When Lu on Hf's site next to Lu on Hf's site in monoclinic HfO2 [P21/c] (net spin 0 μB at charge 0 and 1 μB at charge -1, in a metastable form at charge -1) is calculated with DD-r2SCAN (remark: one charge is never the lowest (negative U); such values missed their lab check), the Franck–Condon energy EFC in final charge state -1, from the ground-state geometry of initial charge state 0 is 4.53 eV.
We ran DD-r2SCAN on the Si_N–Mg_Si center in β-silicon nitride [P63/m] (N site with Si coordination number 3 and average bond distance 1.74 Å, supercell moment 1 μB for charge +2, 0 μB for charge +1, metastable atomic arrangement for charge +1) (remark: it has rearranged away from the named sites; a lower electronic state was found; such values missed their lab check) and found that its Franck–Condon energy EFC in final charge state +2, from the ground-state geometry of initial charge state +1 is 0.98 eV, its Huang–Rhys factor S for relaxation in charge state +2 from the geometry of charge state +1 is 27, its 1D effective phonon energy ħΩ, charge +2, +2/+1 CCD is 31 meV, its Franck–Condon energy EFC in final charge state +1, from the ground-state geometry of initial charge state +2 is 0.94 eV, its Huang–Rhys factor S for relaxation in charge state +1 from the geometry of charge state +2 is 21 and its 1D effective phonon energy ħΩ, charge +1, +2/+1 CCD is 37 meV.